First-principles data

Crystal; Functional; Electron band mass [m0]
wurtzite BeTe; r²SCAN; 0.36